{"formula": "isolated neutral Os–Tl atom pair", "case": "lowest electronic state found, relative to the separate atoms", "xc": "scalar-relativistic r2SCAN", "remark": "not checked against measurements; lacks spin-orbit coupling, which matters here", "energy relative to the separated atoms at R = 1.2 Å [eV]": 145.5, "energy relative to the separated atoms at R = 1.3 Å [eV]": 95.10, "energy relative to the separated atoms at R = 1.4 Å [eV]": 62.27, "energy relative to the separated atoms at R = 1.5 Å [eV]": 40.76, "energy relative to the separated atoms at R = 1.6 Å [eV]": 26.25, "energy relative to the separated atoms at R = 1.8 Å [eV]": 10.15}
{"formula": "an isolated pair of neutral Hf and Tl atoms", "case": "lowest electronic state found, relative to the separate atoms", "xc": "scalar-relativistic CCSD(T)", "remark": "not checked against measurements; lacks spin-orbit coupling, which matters here; less sure, as one determinant describes the pair poorly", "energy relative to the separated atoms at R = 1.6 Å [eV]": 27.66}